Calculations on CaBiGaB2O7 (Cmm2) with r²SCAN (remark: signs depend on the cell's orientation) yield a lattice-mediated part of the Pockels coefficient r$_{51}$ of -5.16 pm/V, a lattice-mediated part of the Pockels coefficient r$_{13}$ of -2.21 pm/V, a lattice-mediated part of the Pockels coefficient r$_{42}$ of 0.79 pm/V, a lattice-mediated part of the Pockels coefficient r$_{23}$ of 0.53 pm/V and a lattice-mediated part of the Pockels coefficient r$_{33}$ of -0.33 pm/V.

Calculations on P-gold monobromide with r²SCAN+rVV10 yield a mean vibrational wavenumber of the Au sublattice of 77 1/cm and a mean vibrational wavenumber of the Br sublattice of 122 1/cm.

Calculations on norbergite (Mg$_{3}$SiO$_{4}$F$_{2}$) with r²SCAN yield a static ε$_{r}$ of 6.3.

Calculations on AgScZrS$_{4}$ (Imma, #74) with HSE yield an ion-clamped dielectric constant of 7.09, a real part of the refractive index of 2.66, a birefringence of 0.086, an optical reflectivity at photon energies below E$_{g}$ of 0.206 and a high-frequency polarizability α$_{∞}$ of 24.7 Å³ per formula unit.

With r²SCAN, we obtain for Sr3Ga2S6 (C2/c) a conduction-band Fröhlich electron–phonon coupling constant of 2.67, an electron polaron binding energy of 82 meV, a polaron mass for electrons of 1.5 mₑ, a Frohlich coupling strength for holes of 3.02, a binding energy E$_{pol}$ of a hole polaron of 94 meV and a hole polaron effective mass of 2.3 mₑ.

With r²SCAN+U and HSE06, we obtain for Mn2FeTaO6 (R3) a largest longitudinal piezoelectric stress constant of 2.00 C/m², a maximum longitudinal piezoelectric coefficient d$_{33}$* of 10.2 pC/N, a maximum shear piezoelectric charge constant of 18.6 pC/N, an absolute hydrostatic piezoelectric constant d$_{h}$ of 6.2 pC/N, a max. longitudinal piezo voltage constant g of 41.0 mV m/N and a highest thickness coupling coefficient k_t² of 6.6 %.

Calculations on ordered ZnGe$_{0.5}$Si$_{0.5}$N$_{2}$ (I$\bar{4}$2m, #121) (at 600 K) with r²SCAN yield a Λ$_{median}$ of heat-carrying phonons of 110 nm, a κ-weighted median phonon speed of 4.3 km s⁻¹ and a median phonon lifetime (heat-carrying modes) of 22 ps.

Calculations on p-type conduction in Hf$_{2}$TiO$_{6}$ (P4$_{2}$/mnm, #136) with r²SCAN+SOC yield a thermopower at 900 K for a doping level of 1e+18 cm⁻³ of 728 μV K⁻¹, a thermopower at 900 K for a doping level of 1e+19 cm⁻³ of 530 μV K⁻¹, a thermopower at 900 K for a doping level of 1e+20 cm⁻³ of 334 μV K⁻¹ and a thermopower at 900 K for a doping level of 1e+21 cm⁻³ of 153 μV K⁻¹.